Simulation summary

crystal, space group, theory, result
Ca2PtIn3, #194, DFT-r2SCAN, lightness (L*) 80; CIELAB a* -2; b* value 1; chroma (C*ab) 2
Ti2MoSi6, #21, DFT-r2SCAN, absorption cross section per unit volume of a small sphere in water from 400 to 700 nm 8.2 μm²/μm³; absorption cross section per unit volume of a small sphere in water from 700 to 1350 nm 5.2 μm²/μm³